MN15-L predicts that Ba2GeO4 [I4/mmm, no. 139] (fixed Ba2SnO4 cell) has a calculated energy gap of 2.7 eV. r2SCAN gives Zn3Ti [P6_3/mmc, no. 194] a unit cell dimension a of 5.565 angstrom, a c lattice constant of 4.299 angstrom, a density ρ of 7.028 g/cm³ and an avg. NN distance rNN of 2.677 angstrom.